Computed values

Formula; Space group; System; Method; Remark; Result
WMo3Se6Te2; Cm, monoclinic; Bi_Se defect (site 1 of 3), 1 in 12; rVV10; doubtful: the moment doesn't fit the electron count, so bands are partly filled on this k-mesh; "total magnetic moment per cell 0.730 Bohr magnetons; maximum site-projected spin moment 0.106 Bohr magnetons"
MgMnHfSe4; Imma, orthorhombic; neutral V_Hf defect, 28-atom cell; DFT-HSE06; -; "total magnetic moment per cell 0.398 Bohr magnetons; maximum site-projected spin moment 4.166 Bohr magnetons"
La2CoCrO6; R-3, rhombohedral; neutral V_La defect, 40-atom cell; DFT-PBEsol; -; "total magnetic moment per cell 9 Bohr magnetons; maximum site-projected spin moment 1.881 Bohr magnetons"
Al7As2Sb5; P1, triclinic; neutral V_Sb defect (site 4 of 5), 42-atom cell; DFT-r2SCAN; doubtful: the moment doesn't fit the electron count, so bands are partly filled on this k-mesh; "total magnetic moment per cell 0.778 Bohr magnetons; maximum site-projected spin moment 0.101 Bohr magnetons"
gamma-dinickel orthosilicate; -; Au_Ni defect, 1 in 16; DFT-PBEsol; doubtful: the cell isn't fully relaxed; "total magnetic moment per cell 29 Bohr magnetons; maximum site-projected spin moment 1.576 Bohr magnetons"
KAuC2; P4/mmm, tetragonal; neutral C_Au defect, 32-atom cell; DFT-HSE06; -; "total magnetic moment per cell 1 Bohr magnetons; maximum site-projected spin moment 0.193 Bohr magnetons"
strontium tetrafluoroberyllate; P21/c, monoclinic; Ga_Be defect, 1 in 8; r2SCAN+D3(BJ); -; "total magnetic moment per cell 1 Bohr magnetons; maximum site-projected spin moment 0.164 Bohr magnetons"
InGaO3 II; -; Be_Ga defect, 1 in 6; DFT-PBEsol; doubtful; total magnetic moment per cell 1 Bohr magnetons